Compound & Functional & Interface separation energy [J/m^2] & Shortest nearest-neighbour distance across the interface [Å] & Work function of the film minus that of the substrate [eV] \\
\hline
cubic La(111)/YB6(111) junction & r²SCAN+rVV10 & 2.17 & 2.61 & -0.84 \\